Computed values

InGaPSb (P3m1), (11-20) surface, 6.3 Å film by r²SCAN → VBM depth below vacuum 5.07 eV
(100)-oriented KBiO2 surface (C2/c), 15.9 Å film by HSE06 → VBM depth below vacuum 5.81 eV
(11-20)-oriented CsBr3 surface (R-3m), 9.6 Å film by r²SCAN+D3(BJ)-ATM+SOC → VBM depth below vacuum 6.30 eV
(11-20)-oriented Pb2TaRuO6 surface (R-3), 11.3 Å film by r²SCAN → VBM depth below vacuum 4.64 eV
(100)-oriented KNaCdSnS4 surface (I-4), 7.0 Å film by PBEsol → VBM depth below vacuum 6.07 eV
(001)-oriented LaVO4 surface (I41/a), 8.9 Å film by HISS+SOC → VBM depth below vacuum 8.47 eV
(11-20)-oriented Ca2LaBiO6 surface (R-3), 12.0 Å film by PBEsol → VBM depth below vacuum 5.60 eV
(11-20)-oriented CuHfNS surface (R-3m), 5.4 Å film by r²SCAN+D3(BJ)-ATM → VBM depth below vacuum 4.94 eV
(11-20)-oriented TlAsTe2 surface (R3m), 6.2 Å film by optB88-vdW → VBM depth below vacuum 4.79 eV
Cd6S2Se3Te (P31m), (10-10) surface, 19.3 Å film by TM → VBM depth below vacuum 5.71 eV
Sr2AuN (P21/m), (110) surface, 8.9 Å film by HSE06 → VBM depth below vacuum 2.25 eV
(11-20)-oriented HgZn2S3 surface (P3m1), 5.8 Å film by PBEsol → VBM depth below vacuum 5.89 eV